First-principles data

Calculations on a free-standing HfO2 slab (parent phase: monoclinic P21/c, orientation: (010), cation layers: 6) (with 2 H2O taken up on each face per 26 Å² cell) with one-shot HSE06 on r2SCAN+rVV10 orbitals and geometries (remark: not checked against measurements; sensitive to the arrangement of H; the k-mesh can miss a band edge) yield an E_vac − E_VBM averaged over both surfaces of 6.78 eV, an EA (average of both surfaces) of 0.86 eV and a calculated electronic band gap (counting any surface states) of 5.9 eV.
Calculations on a free-standing (-111) film of 5 cation layers cut from monoclinic (P21/c) ZrO2 (at -1.5% biaxial strain, bare) with r2SCAN+rVV10 (remark: the same calculation in HSE06 missed its lab check; the k-mesh can miss a band edge) yield an ionization energy from the bulk VBM averaged over both surfaces of 7.32 eV.
With one-shot HSE06 on r2SCAN+rVV10 orbitals and geometries, we obtain for a free-standing (111) film of 5 cation layers cut from monoclinic (P21/c) Hf0.5Zr0.5O2 (Hf and Zr in alternate planes, with 2 H2O taken up on each face per 49 Å² cell) (remark: this method missed its lab check; sensitive to the arrangement of H; the k-mesh can miss a band edge) a depth of the bulk valence band maximum below the higher of the two surface vacuum levels of 7.60 eV and an ionisation energy from the bulk band edge (face with the lower vacuum level) of 7.57 eV.
With HSE06 on r2SCAN+rVV10 geometries, we obtain for a free-standing (112) film of 6 cation layers cut from anatase (I41/amd) TiO2 (with 1 × (O replaced by 2 Cl) on each face per 29 Å² cell) (remark: this method missed its lab check; the k-mesh can miss a band edge) an ionization energy from the bulk VBM averaged over both surfaces of 9.62 eV.
With r2SCAN+rVV10, we obtain for free-standing wz-AlN(10-10) (bulk space group P6_3mc, thickness of 5 cation layers) (bare) (remark: the same calculation in HSE06 missed its lab check; the k-mesh can miss a band edge) an ionization energy from the bulk VBM averaged over both surfaces of 6.40 eV.